DFT results

crystal; case; method; remark; result
tetragonal (P42/nmc) HfO2 with Si on 6.25% of the cation sites; clamped to the polar phase's (001) plane at +1% biaxial strain, in its own lowest orientation, one quasi-random Hf30Si2O64 cell; r2SCAN+rVV10; the tetragonal cell is distorted, and is tetragonal only on average; "Si effective coordination number 4.0; mean bond length at Si sites 1.668 Å; Hf effective coordination number 6.3; mean bond length at Hf sites 2.118 Å; O effective coordination number 2.9; mean bond length at O sites 2.063 Å"
rutile TiO2 with 1 Si for Ti in 8 formula units; (110) film clamped to the lattice of MoO2, space group Cm; r2SCAN+rVV10; "not checked against measurements; for one orientation of the dopants"; "effective coordination number (ECoN) of Si 5; maximum atomic displacement of Si relative to its ideal position 0.35 Å; maximum atomic displacement of O relative to its ideal position 0.17 Å"
polar orthorhombic ZrO₂ (space group 29) with a cation-site Si fraction of 6.25%; epitaxially strained to the (001) plane of the polar phase at -1% biaxial strain, in its own lowest-energy orientation, single Zr₃₀Si₂O₆₄ SQS; r2SCAN+rVV10; -; "Si effective coordination number 4.9; mean bond length at Si sites 1.733 Å; Zr effective coordination number 6.5; mean bond length at Zr sites 2.127 Å; O effective coordination number 3.1; mean bond length at O sites 2.079 Å"
ZrO₂ in the antipolar Pbca structure with a cation-site Si doping level of 18.8%; σ = 0, single SQS configuration, Zr₂₆Si₆O₆₄; r2SCAN+rVV10; -; "Si effective coordination number 4.3; mean bond length at Si sites 1.688 Å; Zr effective coordination number 6.4; mean bond length at Zr sites 2.136 Å; O effective coordination number 2.6; mean bond length at O sites 1.987 Å"
O-deficient Si-doped monoclinic HfO₂ (P21/c), 3.12% of cations replaced by Si and 1.56% of O sites vacant without charge compensation; σ = 0, single SQS configuration, Hf₃₁SiO₆₃; r2SCAN+rVV10; -; "Si effective coordination number 3.0; mean bond length at Si sites 1.721 Å; Hf effective coordination number 6.6; mean bond length at Hf sites 2.121 Å; O effective coordination number 3.3; mean bond length at O sites 2.108 Å"
ZrO₂:Si,Sn (6.25 and 6.25 cat%, respectively) in the monoclinic P21/c phase; σ = 0, single SQS configuration, Zr₂₈Si₂Sn₂O₆₄; r2SCAN+rVV10; "the monoclinic phase is strongly distorted; a more distorted form of the stress-free monoclinic phase is lower"; "Si effective coordination number 4.8; mean bond length at Si sites 1.774 Å; Zr effective coordination number 6.3; mean bond length at Zr sites 2.124 Å; Sn effective coordination number 6.2; mean bond length at Sn sites 2.089 Å"
Hf₀.₅Zr₀.₅O₂ in the antipolar Pbca structure with a cation-site Si doping level of 6.25%; epitaxially strained to the (001) plane of the polar phase at -3% biaxial strain, in its own lowest-energy orientation, single Hf₁₅Zr₁₅Si₂O₆₄ SQS; r2SCAN+rVV10; -; "Si effective coordination number 4.7; mean bond length at Si sites 1.758 Å; Hf effective coordination number 6.7; mean bond length at Hf sites 2.127 Å; Zr effective coordination number 6.7; mean bond length at Zr sites 2.139 Å"
Al₀.₆₇Sc₀.₃₃N (wurtzite), Ca content 2.08% and Si content 2.08% of cation sites; σ = 0, single SQS configuration, Al₃₀Sc₁₆SiCaN₄₈; r2SCAN+rVV10; -; "Si effective coordination number 4.0; mean bond length at Si sites 1.790 Å; N effective coordination number 3.7; mean bond length at N sites 1.946 Å"
tetragonal ZrO₂:Si,Ce (P42/nmc, 6.25% Si and 6.25% Ce relative to all cations); σ = 0, single SQS configuration, Zr₂₈Si₂Ce₂O₆₄; r2SCAN+rVV10; the tetragonal cell is distorted, and is tetragonal only on average; "Si effective coordination number 4.0; mean bond length at Si sites 1.665 Å; Zr effective coordination number 6.3; mean bond length at Zr sites 2.138 Å; Ce effective coordination number 7.3; mean bond length at Ce sites 2.293 Å"
tetragonal (P42/nmc) ZrO2 with Si on 12.5% of the cation sites, with the dopants clustered on neighbouring sites; stress-free, Zr28Si4O64 cell; r2SCAN+rVV10; the tetragonal cell is distorted, and is tetragonal only on average; "Si effective coordination number 4.6; mean bond length at Si sites 1.713 Å; Zr effective coordination number 6.6; mean bond length at Zr sites 2.147 Å; O effective coordination number 2.9; mean bond length at O sites 2.040 Å"
anatase TiO₂:Si (1 Si_Ti per 8 f.u.); (101) film, +2% epitaxial strain, Cm phase; r2SCAN+rVV10; not checked against measurements; "effective coordination number (ECoN) of Si 5.9; maximum atomic displacement of Si relative to its ideal position 0.01 Å; maximum atomic displacement of O relative to its ideal position 0.22 Å"
polar o-HfO₂ co-doped on the cation sublattice with Si (3.12%) and Sn (3.12%); σ = 0, single SQS configuration, Hf₃₀SiSnO₆₄; r2SCAN+rVV10; -; "Si effective coordination number 5.3; mean bond length at Si sites 1.813 Å; Hf effective coordination number 6.6; mean bond length at Hf sites 2.124 Å; Sn effective coordination number 6.3; mean bond length at Sn sites 2.097 Å"
tetragonal polymorph of Hf₀.₅Zr₀.₅O₂ (P42/nmc) with silicon replacing 9.38% of the host cations; σ = 0, single SQS configuration, Zr₁₅Hf₁₄Si₃O₆₄; r2SCAN+rVV10; the tetragonal cell is distorted, and is tetragonal only on average; "Si effective coordination number 4.0; mean bond length at Si sites 1.666 Å; Hf effective coordination number 6.2; mean bond length at Hf sites 2.117 Å; Zr effective coordination number 6.3; mean bond length at Zr sites 2.131 Å"
silicon-alloyed rutile TiO₂ containing 1 Si in place of Ti per 8 formula units; (110) film coherently strained to RuO₂, space group P1; r2SCAN+rVV10; "not checked against measurements; for one orientation of the dopants"; "effective coordination number (ECoN) of Si 6; maximum atomic displacement of Si relative to its ideal position 0.01 Å; maximum atomic displacement of O relative to its ideal position 0.20 Å"
Hf₀.₅Zr₀.₅O₂ in the antipolar Pbca structure with a cation-site Si doping level of 3.12%; σ = 0, single SQS configuration, Zr₁₆Hf₁₅SiO₆₄; r2SCAN+rVV10; -; "Si effective coordination number 4.7; mean bond length at Si sites 1.768 Å; Hf effective coordination number 6.8; mean bond length at Hf sites 2.133 Å; Zr effective coordination number 6.8; mean bond length at Zr sites 2.145 Å"
HfO₂ in the antipolar Pbca structure with a cation-site Si doping level of 9.38%; σ = 0, single SQS configuration, Hf₂₉Si₃O₆₄; r2SCAN+rVV10; -; "Si effective coordination number 4.8; mean bond length at Si sites 1.754 Å; Hf effective coordination number 6.7; mean bond length at Hf sites 2.127 Å; O effective coordination number 3.0; mean bond length at O sites 2.060 Å"
tetragonal ZrO₂:Si,Ti (P42/nmc, 6.25% Si and 6.25% Ti relative to all cations); σ = 0, single SQS configuration, Zr₂₈Si₂Ti₂O₆₄; r2SCAN+rVV10; the tetragonal cell is distorted, and is tetragonal only on average; "Si effective coordination number 4.0; mean bond length at Si sites 1.664 Å; Zr effective coordination number 6.3; mean bond length at Zr sites 2.132 Å; Ti effective coordination number 5.8; mean bond length at Ti sites 1.994 Å"
tetragonal P42/nmc phase of Hf₀.₅Zr₀.₅O₂ with Si on 3.12% of the cation sublattice and charge-uncompensated vacancies on 3.12% of the O sublattice; σ = 0, single SQS configuration, Zr₁₆Hf₁₅SiO₆₂; r2SCAN+rVV10; -; "Si effective coordination number 4.0; mean bond length at Si sites 1.673 Å; Hf effective coordination number 6.5; mean bond length at Hf sites 2.131 Å; Zr effective coordination number 6.4; mean bond length at Zr sites 2.153 Å"
HfO₂ in the antipolar Pbca phase with Si substituting on 6.25% of cation sites and uncompensated V_O on 3.12% of O sites; σ = 0, single SQS configuration, Hf₃₀Si₂O₆₂; r2SCAN+rVV10; -; "Si effective coordination number 3.2; mean bond length at Si sites 1.772 Å; Hf effective coordination number 6.7; mean bond length at Hf sites 2.128 Å; O effective coordination number 3.2; mean bond length at O sites 2.097 Å"
superlattice of alternating rutile TiO₂ and SiO₂ layers in the (101) orientation; (m, n) = (2, 2) cation layers, stress σ = 0, space group P21/c; r2SCAN+rVV10; not checked against measurements; "effective coordination number (ECoN) of Si 5.8; maximum atomic displacement of Si relative to its ideal position 0.09 Å; maximum atomic displacement of O relative to its ideal position 0.23 Å"
aluminum and silicon co-doped monoclinic Hf₀.₅Zr₀.₅O₂ (P21/c) on 12.5% and 6.25% of cation sites respectively, with 3.12% of O sites vacant for charge compensation; σ = 0, single SQS configuration, Hf₁₃Zr₁₃Al₄Si₂O₆₂; r2SCAN+rVV10; -; "Si effective coordination number 4.0; mean bond length at Si sites 1.648 Å; O effective coordination number 2.8; mean bond length at O sites 2.019 Å"
tetragonal P42/nmc phase of Hf₀.₅Zr₀.₅O₂ with Si on 3.12% of the cation sublattice and charge-uncompensated vacancies on 1.56% of the O sublattice; σ = 0, single SQS configuration, Zr₁₆Hf₁₅SiO₆₃; r2SCAN+rVV10; -; "Si effective coordination number 4.0; mean bond length at Si sites 1.674 Å; Hf effective coordination number 6.5; mean bond length at Hf sites 2.132 Å; Zr effective coordination number 6.5; mean bond length at Zr sites 2.152 Å"
tetragonal Hf₀.₅Zr₀.₅O₂ (P42/nmc) whose cation sites are 6.25% La and 3.12% Si and whose O sites are 1.56% vacant for charge compensation; σ = 0, single SQS configuration, Zr₁₅Hf₁₄La₂SiO₆₃; r2SCAN+rVV10; -; "Si effective coordination number 4.0; mean bond length at Si sites 1.668 Å; O effective coordination number 3.2; mean bond length at O sites 2.119 Å"
tetragonal Hf₀.₅Zr₀.₅O₂ (P42/nmc) whose cation sites are 6.25% Gd and 3.12% Si and whose O sites are 1.56% vacant for charge compensation; σ = 0, single SQS configuration, Zr₁₅Hf₁₄Gd₂SiO₆₃; r2SCAN+rVV10; -; "Si effective coordination number 4.0; mean bond length at Si sites 1.669 Å; O effective coordination number 3.2; mean bond length at O sites 2.120 Å"
Si:HfO₂ in the non-polar Pbcn phase, 6.25% Si on cation sites; σ = 0, single SQS configuration, Hf₃₀Si₂O₆₄; r2SCAN+rVV10; -; "Si effective coordination number 5.8; mean bond length at Si sites 1.825 Å; Hf effective coordination number 5.8; mean bond length at Hf sites 2.079 Å; O effective coordination number 2.8; mean bond length at O sites 2.050 Å"
O-deficient Si-doped monoclinic ZrO₂ (P21/c), 3.12% of cations replaced by Si and 3.12% of O sites vacant without charge compensation; σ = 0, single SQS configuration, Zr₃₁SiO₆₂; r2SCAN+rVV10; -; "Si effective coordination number 3.0; mean bond length at Si sites 1.722 Å; Zr effective coordination number 6.5; mean bond length at Zr sites 2.137 Å; O effective coordination number 3.3; mean bond length at O sites 2.122 Å"